DFT results

When the monoclinic Zr2N2O(0 1 0) surface (C2/m, no. 12) (8.5 Å thick layer) is calculated with PET-OMAD-S (machine-learned potential), the E_surf is 1.22 J/m^2. We ran HSE on the hexagonal ScAg3Zn2(10-10) surface (P63/mmc, no. 194) (7.7 Å thick layer) and found that its DOS within ~0.2 eV of E_F is 0.438 states/eV per atom. We ran r2SCAN+SOC on a neutral C interstitial in CaPt2AlSi (P4/nmm) (30-atom cell) and found that its DOS within ~0.4 eV of E_F is 0.373 states/eV per atom. When tetragonal BeSiSb2 (I-42d, no. 122) is calculated with GGA-PBEsol, the softest optical mode frequency at q = 0 (negative if unstable) is 75.25 cm-1.